PtIn4 (space group Pm-3m), using the CoIn4 cell parameters by HSE06 => theoretical band gap 0.00 eV
SnSi2Ge3 (space group Cm), +2% biaxial strain parallel to (001), zero out-of-plane strain by LC-ωPBE => theoretical band gap 4.74 eV
HgGa4P4Se (space group R3m), (0001)-plane biaxial strain: +0.75% by DD-r2SCANH+SOC => theoretical band gap 1.61 eV
monoclinic yttrium(III) oxide (space group C2/m), sheared by +1.12% between the [100] and [010] axes by PBEsol => theoretical band gap 4.00 eV; vs measured: unstrained Y2O3 (Ia-3): band gap 5.6 eV (approximate value)